DFT results

Compound & Symmetry & Functional & Remark & Result \\
\hline
SnPbGe$_{4}$Si$_{10}$ & Amm2 & GFN1-xTB (tight binding) & - & polycrystalline shear modulus in the Voigt-Reuss-Hill approximation 33.85 GPa; VRH Young's modulus 88.20 GPa; highest Γ-point phonon frequency of the simulation cell 448.9 cm^-1; Poisson's ratio (Hill) 0.303; speed of sound (longitudinal, polycrystalline) 5.565 km s⁻¹; polycrystalline transverse sound velocity 2.961 km s⁻¹ \\
ordered Hf$_{0.25}$Zr$_{0.25}$Ti$_{0.5}$S$_{2}$ & P$\bar{1}$ & rVV10 & - & polycrystalline shear modulus in the Voigt-Reuss-Hill approximation 26.19 GPa; VRH Young's modulus 64.81 GPa; highest Γ-point phonon frequency of the simulation cell 334.6 cm^-1; Poisson's ratio (Hill) 0.237 \\
Zr3Ti4As4 & Immm & MACE-MPA-0 (machine-learned potential) & - & polycrystalline shear modulus in the Voigt-Reuss-Hill approximation 66.58 GPa; VRH Young's modulus 176.6 GPa; Poisson's ratio (Hill) 0.326 \\
Ba$_{3}$Be$_{3}$AsP$_{2}$H$_{3}$ & R3 & r2SCAN meta-GGA & - & polycrystalline shear modulus in the Voigt-Reuss-Hill approximation 44.70 GPa; VRH Young's modulus 107.3 GPa; mixing energy relative to BaBePH and BaBeAsH in the P3m1 structure -0.029 meV/atom; Poisson's ratio (Hill) 0.201; speed of sound (longitudinal, polycrystalline) 5.147 km s⁻¹; polycrystalline transverse sound velocity 3.149 km s⁻¹ \\
V$_{4}$Fe$_{4}$Ir$_{5}$ & I4/m & SevenNet-l3i5 (machine-learned potential) & - & polycrystalline shear modulus in the Voigt-Reuss-Hill approximation 69.27 GPa; VRH Young's modulus 189.5 GPa; elastic tensor component C$_{11}$ 292.6 GPa; elastic tensor component C$_{12}$ 231.0 GPa; elastic tensor component C$_{13}$ 217.0 GPa; elastic tensor component C$_{33}$ 254.1 GPa \\
Ba$_{2}$CaNi$_{3}$Sn$_{3}$Ge$_{6}$ & Fmm2 & SevenNet-l3i5 (machine-learned potential) & - & polycrystalline shear modulus in the Voigt-Reuss-Hill approximation 19.12 GPa; VRH Young's modulus 52.09 GPa; highest Γ-point phonon frequency of the simulation cell 210.7 cm^-1; mixing energy relative to BaNiSnGe$_{2}$ and CaNiSnGe$_{2}$ in the I4mm structure 2.195 meV/atom; Poisson's ratio (Hill) 0.362; speed of sound (longitudinal, polycrystalline) 3.700 km s⁻¹ \\
InGeS$_{3}$ & C2/m & rVV10 & - & polycrystalline shear modulus in the Voigt-Reuss-Hill approximation 14.87 GPa; VRH Young's modulus 39.00 GPa; Poisson's ratio (Hill) 0.312 \\
Co$_{2}$Pt$_{3}$Cu$_{7}$ & Cmmm & MACE-MPA-0 (machine-learned potential) & - & polycrystalline shear modulus in the Voigt-Reuss-Hill approximation 63.86 GPa; VRH Young's modulus 170.2 GPa; highest Γ-point phonon frequency of the simulation cell 219.8 cm^-1; mixing energy relative to Co$_{5}$Cu$_{7}$ and Pt$_{5}$Cu$_{7}$ in the Cmmm structure -19.96 meV/atom; Poisson's ratio (Hill) 0.332; speed of sound (longitudinal, polycrystalline) 4.546 km s⁻¹ \\
ordered Hf$_{0.5}$Ti$_{0.5}$RhSi & Pmn2$_{1}$ & PET-OMat-S (machine-learned potential) & - & polycrystalline shear modulus in the Voigt-Reuss-Hill approximation 83.03 GPa; VRH Young's modulus 216.2 GPa; highest Γ-point phonon frequency of the simulation cell 384.2 cm^-1; mixing energy relative to TiRhSi and HfRhSi in the Pnma structure 6.031 meV/atom; Poisson's ratio (Hill) 0.302; speed of sound (longitudinal, polycrystalline) 5.743 km s⁻¹ \\
Pd$_{7}$Ag$_{6}$ & R$\bar{3}$m & GGA-PBEsol & - & polycrystalline shear modulus in the Voigt-Reuss-Hill approximation 33.51 GPa; VRH Young's modulus 93.42 GPa; elastic tensor component C$_{11}$ 217.6 GPa; elastic tensor component C$_{12}$ 125.7 GPa; elastic tensor component C$_{13}$ 98.44 GPa; elastic tensor component C$_{33}$ 240.9 GPa \\
Fe3Pd2Pt2Ni2 & Cm & SevenNet-0 (machine-learned potential) & doubtful: it relaxed to a cell whose proportions differ from the given one's by over 8% & polycrystalline shear modulus in the Voigt-Reuss-Hill approximation 33.78 GPa; VRH Young's modulus 95.18 GPa; highest Γ-point phonon frequency of the simulation cell 211.4 cm^-1; mixing energy relative to Fe$_{3}$Pt$_{4}$Ni$_{2}$ and Fe$_{3}$Pd$_{4}$Ni$_{2}$ in the C2/m structure -14.89 meV/atom; Poisson's ratio (Hill) 0.409; speed of sound (longitudinal, polycrystalline) 4.205 km s⁻¹ \\
ordered Sn$_{0.5}$Ge$_{0.5}$Si$_{2}$N$_{4}$ & Pm & MACE-MPA-0 (machine-learned potential) & - & polycrystalline shear modulus in the Voigt-Reuss-Hill approximation 79.60 GPa; VRH Young's modulus 205.8 GPa; highest Γ-point phonon frequency of the simulation cell 958.6 cm^-1; mixing energy relative to SnSi$_{2}$N$_{4}$ and GeSi$_{2}$N$_{4}$ in the Pm structure 15.88 meV/atom; Poisson's ratio (Hill) 0.293; hardness (Vickers, empirical estimate) 12.02 GPa \\